With r2SCAN, we obtain for a tetragonal TiNi2Si3(101) slab (space group I4/mmm, #139) (11.0 Å thick) a surface energy of 1.98 J/m2.
With LDA, we obtain for a tetragonal YScCu2(110) slab (space group P4/mmm, #123) (4.7 Å thick) (remark: doubtful: it includes the strain energy of another functional's geometry) a surface energy of 1.51 J/m2.
Calculations on the (100) surface of ScPd7Ga2 (space group I4/mmm) (6.0 Å film) with PBEsol yield a surface energy of 1.73 J/m2.
Calculations on a tetragonal Rh2CuAl3(110) slab (space group P4/mmm, #123) (8.3 Å thick) with HISS (remark: doubtful: it includes the strain energy of another functional's geometry) yield a surface energy of 1.87 J/m2.
Calculations on an orthorhombic Ca6AgGa5(100) slab (space group Cmmm, #65) (7.7 Å thick) with PBEsol (remark: doubtful: the cells may differ in a second way, such as a distortion that only some of them made, so their differences needn't come from the stated change) yield a surface energy of 0.81 J/m2.
Calculations on a monoclinic Pb2FeBiO6(010) slab (space group C2/m, #12) (11.3 Å thick) with PET-OMat-S (machine-learned potential) (remark: not the ground state) yield a surface energy of 0.86 J/m2.
Calculations on a trigonal AgCu4Al3(11-20) slab (space group P3m1, #156) (6.8 Å thick) with SevenNet-0 (machine-learned potential) yield a surface energy of 0.94 J/m2.
Calculations on an orthorhombic PtSi(110) slab (7.6 Å thick) with PBEsol yield a surface energy of 1.69 J/m2.
Calculations on a tetragonal AgAl8(100) slab (space group I4/mmm, #139) (12.8 Å thick) with TM (remark: doubtful: it includes the strain energy of another functional's geometry) yield a surface energy of 1.38 J/m2.
With HSE06, we obtain for an orthorhombic Rb2PdF3Br(110) slab (space group Amm2, #38) (5.4 Å thick) (remark: doubtful: the cells may differ in a second way, such as a distortion that only some of them made, so their differences needn't come from the stated change) a surface energy of 0.21 J/m2.
Calculations on a hexagonal KBaSb(11-20) slab (space group P6_3/mmc, #194) (8.9 Å thick) with WC (remark: doubtful: it includes the strain energy of another functional's geometry) yield a surface energy of 0.44 J/m2.
With MACE-MPA-0 (machine-learned potential), we obtain for an orthorhombic SiC(010) slab (space group Amm2, #38) (15.7 Å thick) a surface energy of 1.89 J/m2. Experiment gives SiC (hexagonal, P63mc) a mean surface energy of 3 J/m².
Calculations on the (100) surface of IrRhGe4 (space group I41/amd) (8.3 Å film) with r2SCAN+SOC yield a surface energy of 1.11 J/m2.
With HSE06, we obtain for a tetragonal Ti3IrRh2(110) slab (space group P4/mmm, #123) (8.2 Å thick) (remark: doubtful: it includes the strain energy of another functional's geometry) a surface energy of 2.10 J/m2.
With PBEsol, we obtain for an orthorhombic Ba2AuSe(100) slab (space group Pmmn, #59) (9.1 Å thick) a surface energy of 0.55 J/m2.
Calculations on a cubic PdIn(001) slab (space group P2_13, #198) (7.8 Å thick) with HSE06 (remark: doubtful: it includes the strain energy of another functional's geometry) yield a surface energy of 0.95 J/m2.